DFT results

HSE03 gives MgYAlSn<sub>2</sub> (P3m1, No. 156) a lowest zone-center optical phonon frequency (negative if imaginary) of 77.54 1/cm.

r²SCAN predicts that Mg<sub>2</sub>Ni<sub>3</sub>As (R-3m, No. 166) has a unit cell dimension a of 4.994 Å, a cell length c of 11.19 Å, a density of 6.177 g/cm^3 and an average nearest-neighbour interatomic distance of 2.485 Å.

LDA predicts that ordered Hf<sub>0.5</sub>Zr<sub>0.5</sub>Au<sub>4</sub> (P4/m, No. 83) has a calculated energy gap of 0.00 eV.

GGA-PBEsol gives ZnHfO3 (R3c) an average volume per atom of 11.5 Å³/atom.